DFT results

ZnPbTi4N2 [P-6m2]; optB88-vdW; computed band gap Eg: 0.00 eV
monoclinic Cu₂CdGeSe₂Te₂ [C2, no. 5]; PBEsol+D3(BJ); computed band gap Eg: 0.00 eV
tetragonal CrHg₃ [I4/mmm, no. 139]; PBEsol (remark: not the ground state); computed band gap Eg: 0.00 eV
cubic TiTaFeCo [F4̄3m, no. 216], -2% biaxial strain parallel to (001); PBEsol+DMFT; computed band gap Eg: 0.00 eV